orthorhombic CuScMg (#63), fixed MgScPt cell by r²SCAN+SOC -> N(E) within ~0.2 eV of EF 0.636 states/eV per atom
TaMoIr2 (I-4m2) by PBEsol+SOC -> N(E) within ~0.2 eV of EF 0.875 states/eV per atom
L10 PtV by PBEsol+SOC -> N(E) within ~0.2 eV of EF 0.723 states/eV per atom, average Fermi velocity 4.385 10⁵ m/s
trigonal ordered ZrS0.5Se0.5Te (#156) by DFT (LDA) -> N(E) within ~0.2 eV of EF 0.260 states/eV per atom
MoW (Amm2) by hybrid DFT (HSE06) (remark: doubtful) -> N(E) within ~0.2 eV of EF 0.415 states/eV per atom
PtAgZn2 (Fm-3m) by revTPSS -> N(E) within ~0.2 eV of EF 0.295 states/eV per atom, average Fermi velocity 11.31 10⁵ m/s
trigonal In3NPSb (#156) by DFT (LDA) -> N(E) within ~0.2 eV of EF 0.199 states/eV per atom
hexagonal ordered Mg0.5Zn1.5Ni (#191) by r²SCAN+rVV10 -> N(E) within ~0.2 eV of EF 0.396 states/eV per atom
rhombohedral Ru3MoSi4 (#146) by DFT (PBEsol) -> N(E) within ~0.2 eV of EF 0.617 states/eV per atom, isotropic shear modulus μ (Hill approximation) 104.0 GPa, modulus of elasticity (Hill average) 271.5 GPa, elastic stiffness coefficient c11 396.7 GPa, elastic stiffness coefficient c12 156.4 GPa, elastic stiffness coefficient c13 137.5 GPa
monoclinic GaInB2P3Sb (#8) by r²SCAN+SOC -> N(E) within ~0.2 eV of EF 0.100 states/eV per atom
orthorhombic Pt5Os (#65) by DFT (r2SCAN) -> N(E) within ~0.2 eV of EF 1.234 states/eV per atom
orthorhombic PdRu3Zr2Si3 (#38) by AM05 -> N(E) within ~0.2 eV of EF 0.680 states/eV per atom
tetragonal Pd2SrAs2 (#139) by DFT (PBEsol) -> N(E) within ~0.2 eV of EF 0.382 states/eV per atom, isotropic shear modulus μ (Hill approximation) 37.50 GPa, modulus of elasticity (Hill average) 99.07 GPa, elastic stiffness coefficient c11 155.7 GPa, elastic stiffness coefficient c12 40.53 GPa, elastic stiffness coefficient c13 74.50 GPa
Zr2RuCo3 (R-3m) by DFT (LDA) -> N(E) within ~0.2 eV of EF 1.168 states/eV per atom
orthorhombic RuRh2 (#71) by DFT (PBEsol) -> N(E) within ~0.2 eV of EF 0.944 states/eV per atom, average Fermi velocity 4.875 10⁵ m/s, isotropic shear modulus μ (Hill approximation) 200.3 GPa, modulus of elasticity (Hill average) 495.8 GPa, VRH Poisson's ratio 0.238, aggregate compressional wave velocity VP 6.783 km s⁻¹
Ta3NbW2Ru2 (Pmm2) by DFT (PBEsol) -> N(E) within ~0.2 eV of EF 0.454 states/eV per atom, isotropic shear modulus μ (Hill approximation) 107.9 GPa, modulus of elasticity (Hill average) 285.1 GPa, VRH Poisson's ratio 0.321, aggregate compressional wave velocity VP 5.120 km s⁻¹, polycrystalline transverse sound velocity 2.627 km s⁻¹